First-principles data

| formula | space group | case | method | remark | result |
|---|---|---|---|---|---|
| zircon-type O4VY | - | substitutional cadmium on the vanadium site, 1-in-6 replacement | r²SCAN | - | lattice parameter a 7.190 Å; unit cell dimension c 6.361 Å; mean dopant-site bond length (CN = 4) 2.015 Å; change in average atomic volume 2.990 % |
| AlCoCu2 | - | (11-20) thin film, thickness ≈ 8 Å, Sn substituted for the outermost Al | GGA-PBEsol | - | average nearest-neighbor distance 2.408 Å; height difference Δz between the highest and lowest atoms 7.721 Å; distance from a substituted site to the nearest host atom in the film 2.591 Å |
| BrCs2N3 | P4/mbm, no. 127 | (100) surface plane, film thickness 9.4 Å | GGA-PBEsol | - | surface energy per unit area 0.16 J/m² |
| CoNi4Pd3Pt | Fmm2, no. 42 | - | PET-OMat-S (machine-learned potential) | - | isotropic shear modulus μ (Hill approximation) 70.07 GPa; isotropic Young's modulus in the Voigt–Reuss–Hill (VRH) scheme 185.8 GPa; ω_max(Γ) of the simulation cell 236.4 1/cm; mixing energy relative to CoPt4Ni4 and CoPd4Ni4 in the I4/mmm structure -4.160 meV/atom; ν_H 0.326; polycrystalline longitudinal sound velocity 4.869 km s⁻¹ |
| Al5Co2 | P63/mmc, no. 194 | substitutional platinum on the cobalt site (12-fold site), 1-in-8 replacement | TASK | - | DOS within ~0.4 eV of E_F 0.234 states/eV per atom |
| LaYTa2O8 | C2 | - | r²SCAN | - | incompressibility 151 GPa |
| AsTi2 | Pnma, no. 62 | - | HSE | - | calculated bandgap energy 0.00 eV |
| La3PS2 | C2/m | - | PET-MAD-S 1.6 (machine-learned potential) | - | isotropic shear modulus μ (Hill approximation) 43.76 GPa; isotropic Young's modulus in the Voigt–Reuss–Hill (VRH) scheme 111.0 GPa; ω_max(Γ) of the simulation cell 269.8 1/cm; ν_H 0.268; polycrystalline longitudinal sound velocity 5.045 km s⁻¹; isotropic aggregate V_S 2.841 km s⁻¹ |
| Ba3Nb2O9Sr | P-3m1, no. 164 | substitutional chlorine on the oxygen site (6-fold site), 1-in-18 replacement | MACE-MPA-0 (machine-learned potential) | - | substitution energy 2.14 eV |
| Ga6HfV6 | Immm, no. 71 | neutral vacancy on the gallium sublattice (13-fold site), calculated in a cell of 26 atoms | GGA-PBEsol | doubtful: it relaxed to a cell whose proportions differ from the given one's by over 8% | DOS within ~0.4 eV of E_F 0.893 states/eV per atom |
| Ge3S2Se2Sn | Cm, no. 8 | neutral germanium-on-tin antisite (3-fold site), calculated in a cell of 32 atoms | HSE | - | calculated widest band gap in the vicinity of the Fermi level 1.434 eV; calculated occupied-unoccupied gap 1.434 eV |
| Li2Cu2TeO6 | C2/m | neutral Xe interstitial, 33-atom cell | optPBE-vdW | - | total magnetic moment per cell 0.000 Bohr magnetons; maximum local spin moment 0.532 Bohr magnetons |
| BaSn2Te3 | Pmc21, no. 26 | (110) surface plane, film thickness 12.3 Å | BEEF-vdW | - | calculated E_g^dir 0.706 eV |
| As5Ga6P | C2, no. 5 | (100) surface plane, film thickness 6.0 Å | HSE12 | - | calculated bandgap energy 1.14 eV |
| Ti2PdCu2Zn2 | R-3m | - | GGA-PBEsol | - | mean atomic volume 13.6 Å³ per atom |
| AsPSc2 | R-3m, no. 166 | (11-20) surface plane, film thickness 9.4 Å | HSE | - | workfunction 4.33 eV |